crystal	symmetry	case	method	remark	result
Ta$_{2}$NbSi$_{6}$ (tantalum niobium silicide)	#21	(001)-oriented surface, 19.7 Å film	RPBE	-	DOS near E$_{F}$ (about ±0.2 eV) 0.565 states/eV per atom
Ti$_{3}$O$_{2}$ (titanium oxide)	#167	(10$\bar{1}$1)-oriented surface, 8.4 Å film	DFT (PBEsol)	-	DOS near E$_{F}$ (about ±0.2 eV) 0.635 states/eV per atom
Ti$_{2}$VCN$_{2}$(10$\bar{1}$0)	#164	7.8 Å film	vdW-DF-cx	doubtful	DOS near E$_{F}$ (about ±0.2 eV) 0.575 states/eV per atom
CaCo$_{2}$As$_{2}$ (calcium cobalt arsenide)	#139	(100)-oriented surface, 4.0 Å film	DFT (PBE)	-	DOS near E$_{F}$ (about ±0.2 eV) 0.791 states/eV per atom; maximum local spin moment 0.008 μ_B
Pd-Ni compound PdNi	#166	(11$\bar{2}$0)-oriented surface, 6.7 Å film	DFT (PBE)	-	DOS near E$_{F}$ (about ±0.2 eV) 1.644 states/eV per atom; degree of spin polarisation around E$_{F}$ -76.48 %; maximum local spin moment 0.885 μ_B
Ni-Ga-Bi compound Ni$_{2}$GaBi	#31	(100)-oriented surface, 6.1 Å film	DFT (PBE)	-	DOS near E$_{F}$ (about ±0.2 eV) 0.727 states/eV per atom
Mo$_{2}$AsP(100)	#31	9.9 Å film	r2SCAN meta-GGA	-	DOS near E$_{F}$ (about ±0.2 eV) 0.596 states/eV per atom
IrSi$_{2}$ (iridium silicide)	#225	-	DFT (PBEsol)	-	DOS near E$_{F}$ (about ±0.2 eV) 0.344 states/eV per atom; average v$_{F}$ 8.159 10⁵ m/s